When a free-standing (101) film of 8 cation layers cut from monoclinic (P21/c) ZrO2 (bare) is calculated with one-shot HSE06 on r²SCAN+rVV10 orbitals and geometries (remark: this method missed its lab check; the k-mesh can miss a band edge), the ionization energy from the bulk VBM averaged over both surfaces is 6.94 eV.

When a free-standing (001) film of 6 cation layers cut from tetragonal (P42/nmc) HfO2 (indexed on a 3.6 × 3.6 × 5.2 Å cell, with 2 HF taken up on each face per 25 Å² cell) is calculated with HSE06 on r²SCAN+rVV10 geometries (remark: not checked against measurements; it may have no barrier to the lower form; sensitive to the arrangement of H; only metastable; the k-mesh can miss a band edge), the ionisation energy I (mean of top and bottom faces) is 8.25 eV, the EA (average of both surfaces) is 2.45 eV and the calculated band-gap energy (counting any surface states) is 5.80 eV.

We ran one-shot HSE06 on r²SCAN+rVV10 orbitals and geometries on a freestanding (101)-oriented tetragonal Hf$_{0.5}$Zr$_{0.5}$O$_{2}$ (P42/nmc) thin film with a thickness of 5 cation layers (indices based on a 3.6 × 3.6 × 5.2 Å unit cell, alternating Hf/Zr layers, 4 extra O (peroxo) per 45 Å² on each side) (remark: not checked against measurements; it may have no barrier to the lower form; only metastable; the k-mesh can miss a band edge) and found that its ionisation energy I measured to the upper of the slab's two vacuum levels is 8.55 eV, its ionization potential (IP) at the face with the lower vacuum level is 8.09 eV, its higher-vacuum-level-side electron affinity is 4.03 eV, its electron affinity χ at the face with the lower vacuum level is 3.57 eV and its calculated band-gap energy (counting any surface states) is 4.52 eV.